DFT results

In3Se4 (R-3m, #166) by r2SCAN+rVV10 -> ΔE_f -0.7 eV atom⁻¹
Ba2Ta15O32 (R-3, #148) by r2SCAN -> total magnetic moment per atom 0.0 μB per atom
Cu2ZnSiSe2S2 (P1), (100) surface by r2SCAN -> specific surface energy 0.5 J m-2
YPdAg (Cmcm, #63) by G₀W₀@r2SCAN -> inelastic lifetime τ of 2 eV electrons in the G0W0 approximation 5.3 fs, G₀W₀ IMFP for 2 eV electrons 2.0 nm, G₀W₀ IMFP for 5 eV electrons 0.6 nm, hot-hole lifetime at 2 eV (G0W0) 7.3 fs, inelastic scattering length of holes at 2 eV in the G0W0 approximation 3.1 nm
TlAlTe2 (I4/mcm, #140) by r2SCAN+rVV10 -> computed E_g (direct) 0.88 eV
Ho2Ga3Si (P6/mmm, #191), spin-orbit: if heavy by r2SCAN with the coupling to phonons -> Sommerfeld constant from r2SCAN with any spin-orbit coupling correction included 5.44 mJ/(mol K²)
Ga2CrTe4 (P-3m1, #164) by r2SCAN -> elastic shear modulus 11 GPa, Young's modulus 29 GPa
BaZr2O5 (Pnma, #62) by r2SCANh (remark: without LO-TO splitting) -> top zone-centre optical mode 791 cm⁻¹
Al (aluminium), (311) slab by r2SCAN -> work function Φ 4.3 eV; vs experimental value: Al (fcc, Fm-3m): work function = 4.3 eV
CrSnSe3 (R-3, #148), temperature: 300, mass of: Sn, mass: 28.1 by Boltzmann equation in r2SCAN+rVV10, with Sn's mass set to 28.1 -> mean phonon Γ/ω at 300 K (r2SCAN BTE, atomic mass of one species altered) 1.40 %, wave-like tunneling fraction of the lattice thermal conductivity at 300 K from the Boltzmann transport equation in r2SCAN with the mass of one element altered 2.00 %, four-phonon contribution to the total scattering rate of heat-carrying phonons at 300 K with one element's mass modified (BTE, r2SCAN) 8.0 %, Λ_50 at 300 K (phonon BTE, r2SCAN, mass of one element changed) 87.6 nm
LaPt3Si (P4mm) by Ziman's formula (on r2SCAN's electron-phonon coupling, with PBEsol's spin-orbit correction) -> temperature coefficient of the phonon-limited resistivity at 300 K (r2SCAN, with any spin-orbit correction) 0.355 % per K
LaBiSe3 (Cmcm, #63) by r2SCAN+rVV10 -> elastic shear modulus 27 GPa, Young's modulus 71 GPa
Pd2Se3 (Pbcn, #60) by r2SCAN+rVV10 -> compression modulus 112 GPa
CsTmHgS3 (Cmcm, #63) by r2SCAN+rVV10 -> density 6.03 g cm⁻³, decomposition energy ΔE_d (compound minus competing phases) 21 meV atom⁻¹
Ag2HgSiTe2Se2 (C2, #5) by HSEsol -> volume per atom 28 Å3/atom
Sr3Ga2N4 (Pnna) by Boltzmann equation in the hybrid HSE06 -> wave-like tunneling fraction of κ_L at 300 K from the Boltzmann transport equation with HSE06 18.02 %, maximum-to-minimum directional phonon thermal conductivity ratio at 300 K from HSE06 1.5, HSE06 lattice thermal conductivity along the least conductive direction at 300 K 2.12 W/m·K, mean fractional phonon linewidth ⟨Γ/ω⟩ at T = 300 K from HSE06 2.4 %, HSE06-BTE ⟨κ_l⟩ at 300 K 2.63 W/m·K